DFT results

HSE06 on r2SCAN geometries gives an O atom (bonded to 1 In and 2 Zn; to 1 In and 3 Zn without the defect; 3.31 Å from the defect) at an O vacancy (charge +2; the missing O was bonded to 2 In and 2 Zn; nearest metals Zn at 2.3 Å, In at 2.5 Å, Zn at 3.1 Å, Ga at 3.3 Å and In at 3.3 Å) in low-density amorphous InGaZnO4 (5.24 g/cm³) (remark: such values missed their lab check; a learned potential made the glass) a C_Q(¹⁷O) of 4.63 MHz.